Calculated properties

Crystal & System & Method & Distance from Ag to O (the 2 nearest O) [Å] & Stretching force constant between Ag and O (the 2 nearest O) [eV/Å²] & Distance from Ag to O (the 3rd to 4th nearest O) [Å] & Stretching force constant between Ag and O (the 3rd to 4th nearest O) [eV/Å²] & Distance from Ag to O (the 5th to 6th nearest O) [Å] & Stretching force constant between Ag and O (the 5th to 6th nearest O) [eV/Å²] \\
\hline
bixbyite In$_{2}$O$_{3}$ & $\mathrm{Ag_{In}}$, In(C2) site, q = 0 & r2SCAN meta-GGA & 2.01 & 11.1 & 2.13 & 4.7 & 2.53 & 0.7 \\